Computed values

YSc2N (R-3m) was studied in rev-vdW-DF2, where its mean density of states in a window of roughly ±0.2 eV centred on E_F equals 1.079 states/eV per atom and its average v_F equals 1.958 10⁵ m/s.